Formula & Symmetry & System & Functional & Remark & Result \\
\hline
PbSn3O4 & Cm & - & rev-vdW-DF2 & - & average volume per atom 18.2 Å³/atom \\
In2GaAs2Sb & Imm2 & +1.5% biaxial strain in the (001) plane, other dimensions held & GGA-PBE & - & strain-induced change in total energy 4.089 meV per atom; average in-plane normal stress (+ tensile, − compressive) 1.461 GPa \\
Pd2HgNiO4 & C2/m & - & MACE-MPA-0 (machine-learned potential) & - & Hill shear modulus 25.35 GPa; Young's modulus (Voigt–Reuss–Hill average) 68.87 GPa \\
MnP-type nickel monosilicide & Pnma & - & GGA-PBE & - & DOS near EF (about ±0.2 eV) 0.266 states/eV per atom \\
NbZrTiO6 & P3m1 & - & WC & - & net magnetic moment μ 0.11 μB/atom \\
Mg6ZnO7 & R-3m & - & GGA-PBEsol & - & mh* (harmonic average over directions) 1.601 m0 \\
CaCdAsI & Pmm2 & +1% uniaxial strain along [001] & PBE+D4 & - & strain-induced change in total energy 0.106 meV per atom; axial stress under uniaxial loading (tensile positive) 0.091 GPa \\
calcium monosulfide & Fm-3m & lattice fixed to that of SrS & GGA-PBE & without LO-TO splitting & top zone-centre optical mode 126 1/cm \\